Computed values

Calculations on a C atom (bonded to H and 2 O, and to O of the surface) of intact adsorbed HCOOH on (0001)-oriented wurtzite-phase ZnO, surface-hydroxylated to 5.6 bridging OH groups/nm² (surface coverage 0.92 nm⁻²) with PBEsol ΔSCF on r²SCAN+rVV10 geometries (remark: not checked against measurements; the slab has an unscreened polarization field; at best metastable, as a reacted form is lower; a bond of the surface opens) yield a shift in carbon 1s binding energy from that of carbon bonded to H and 2 O in HCOOH vapour of -3.34 eV.

Calculations on the reaction O-H* + TaCl5 → O-TaCl4* + HCl (first ligand exchange) on hydroxylated m-ZrO<sub>2</sub>(001) (7.5 bridging OH nm⁻²) (A<sub>cell</sub> = 1.07 nm²) with rev-vdW-DF2//r²SCAN+rVV10 (remark: r2SCAN+rVV10 missed its lab check on barriers; a higher saddle may lie on the way; a lower path may exist; the saddle may be that of another motion) yield a barrier height above an intermediate of 1.33 eV, a relative energy of the TS (separated reactants = 0) of -0.90 eV and a reverse barrier from an intermediate of 1.20 eV.

Calculations on the polar Pca2₁ phase of Hf<sub>0.5</sub>Zr<sub>0.5</sub>O<sub>2</sub> with 12.5 cat.% Gd and F on 6.25% of anion sites (no applied stress, random alloy modelled by one Hf<sub>14</sub>Zr<sub>14</sub>Gd<sub>4</sub>O<sub>60</sub>F<sub>4</sub> SQS, single-domain, axis convention: 1 the longest axis, 3 parallel to P on the fluorite-referenced branch) with hybrid DFT (HSE06) (remark: not checked against measurements) yield a C44 of 86 GPa, a C55 of 76 GPa and a C66 of 110 GPa.

Calculations on a surface Ta atom (bonded to 5 N, and to N of the adsorbate; 0.5 Å below the adsorbate-free surface's top heavy atom) beside intact adsorbed N2 on structurally distorted (100)-oriented cubic TaN with a bare surface (surface coverage 0.65 nm⁻²) with r²SCAN+rVV10 (remark: the thin slab distorts; the surface is metastable, as it has a lower form) yield a shortest Ta–N bond length of 2.25 Å, a largest bond length d(Ta–N) of 2.33 Å and a substrate–adsorbate bond distance d(Ta–N) of 2.01 Å.

With ωB97M-V/C-PCM//B3LYP-D4, we obtain for the wet-etch step in which water, helped by H<sub>3</sub>PO<sub>4</sub>, breaks the Si-O bond of Si(OH)<sub>2</sub>F-OH in aqueous solution (3 extra explicit H2O, [etchant] = 1 M, associative pathway) (remark: this method missed its lab check; the change with temperature is unreliable) a base-10 logarithm of the per-bond Eyring rate in s⁻¹ at 80 °C and an etchant concentration of 1 mol L⁻¹ of 1.7 and a base-10 logarithm of the per-bond Eyring rate in s⁻¹ at 160 °C and an etchant concentration of 1 mol L⁻¹ of 1.6.

With r²SCAN on r²SCAN+rVV10 geometries, we obtain for a Cl atom (bonded to Nb; Cl-Nb 2.33 Å; one of 4 alike) of intact adsorbed NbCl5 on OH/H-terminated Si(100)-(2×1) (one of each per dimer, all OH on the same side of the dimer row) (surface coverage 0.85 nm⁻²) (remark: the surface is metastable, as it has a lower form; less sure, as electrons probably drifted into a level that the hole pulls down) a Bader atomic charge q(Cl) in the core-hole final state, hole charge counted of 0.08 e and an adsorbate's uptake of Bader electrons in response to core ionisation (overstates the charge transfer) of 0.25.

With PBEsol ΔSCF on r²SCAN+rVV10 geometries, we obtain for a surface Al atom (bonded to 4 O, and to O of the adsorbate; 1.1 Å below the adsorbate-free surface's top heavy atom) beside intact adsorbed Hf(MeCp)2Me(OMe) on am-Al<sub>2</sub>O<sub>3</sub> with a surface OH concentration of 7.2 per nm² (surface coverage 0.45 nm⁻²) (remark: its lab check passed, but had no case like this; one small patch, and a learned potential made the glass; the surface is metastable, as it has a lower form; its calibration, in a metal, may not carry over; a bond of the surface opens) an Al 2p3/2 core-level binding energy (CLBE, from the surface's pre-adsorption vacuum level, aligned to one measured peak) of 79.22 eV.

With DD-PBE0 on HSE06 geometries, we obtain for the F-Al pair (F<sub>O</sub>–Al<sub>Ti</sub>) in rutile (titanium dioxide) (charge +1, spin 1/2, about C1 symmetry, nucleus: O with 1 Al at 1.94 Å and 2 Ti at 2.16 to 2.17 Å, with the most spin) an isotropic hyperfine parameter a for ¹⁷O of -42.3 MHz, an anisotropic part b of the ¹⁷O hyperfine interaction (A∥ = a<sub>iso</sub> + 2b) of -122 MHz, a ¹⁷O quadrupole coupling constant of -13.0 MHz and a net spin within the atom's Voronoi cell of 0.819 electrons.